First-principles data

Task: estimate the r2SCAN+D4 result for InSiS3 (P-31m) ((0001) plane strained biaxially by -0.5%).
Answer: energy relative to the unstrained cell 0.568 meV/atom and mean in-plane stress, positive in tension -0.833 GPa

Task: estimate the MACE-MPA-0 (machine-learned potential) result for MgZn5O6 (P-3m1) (-0.5% uniaxial strain along [0001]).
Answer: energy relative to the unstrained cell 0.187 meV/atom and uniaxial stress, positive in tension -1.190 GPa

Q: What does DFT (PBEsol) give for chalcopyrite CdSnAs2 (I-42d) (-1.5% biaxial strain in the (100) plane)?
A: The energy relative to the unstrained cell is 2.717 meV/atom and the mean in-plane stress, positive in tension is -1.051 GPa.

Task: estimate the GFN1-xTB (tight binding) result for ordered AlP0.5As0.5 (P3m1) ((0001) plane strained biaxially by +1.2%).
Answer: energy relative to the unstrained cell 2.820 meV/atom and mean in-plane stress, positive in tension 1.733 GPa